Computed values

Calculations on LaMn₄Si₂ in Cmmm, no. 65 (spin-paired calculation) with r²SCAN yield a volumetric mass density of 6.70 g/cc, a cohesive energy per atom of 3.91 eV per atom and a density of states at the Fermi energy of 0.681 per eV per atom.

With r²SCAN, we obtain for TiIrO₄ in Cmmm, no. 65 a volumetric mass density of 7.94 g/cc, an energy relative to competing phases of 72 meV per atom, a cohesive energy per atom of 5.93 eV per atom and a density of states at the Fermi energy of 0.38 per eV per atom.

With r²SCAN, we obtain for LaBi3Ni4O12 in P1 a volumetric mass density of 8.77 g/cc, an energy relative to competing phases of 30 meV per atom and a cohesive energy per atom of 4.65 eV per atom.

Calculations on LaSiTe3 in R-3 with r2SCAN+rVV10 yield a volumetric mass density of 5.08 g/cc, an energy relative to competing phases of 100 meV per atom and a cohesive energy per atom of 4.23 eV per atom.

With r2SCAN+rVV10, we obtain for antifluorite Na₂Te a volumetric mass density of 3.04 g/cc, an energy relative to competing phases of -202 meV per atom and a cohesive energy per atom of 2.69 eV per atom. When it is measured, the density is 2.9 g/cm³ and the cohesive energy is 2.52 eV per atom (heats of formation).

Calculations on Cu₂MgIn₂S₅ in C222₁, no. 20 with r²SCAN yield a volumetric mass density of 4.18 g/cc, an energy relative to competing phases of 12 meV per atom and a cohesive energy per atom of 3.74 eV per atom.

With r²SCAN, we obtain for Ga₂Si₂O₇ in P2₁/c, no. 14 a volumetric mass density of 4.24 g/cc, an energy relative to competing phases of 32 meV per atom and a cohesive energy per atom of 5.74 eV per atom.

Calculations on Ag₂CdSnTe₄ in I-42m, no. 121 with r2SCAN+rVV10 yield a volumetric mass density of 5.95 g/cc, an energy relative to competing phases of 24 meV per atom and a cohesive energy per atom of 2.84 eV per atom.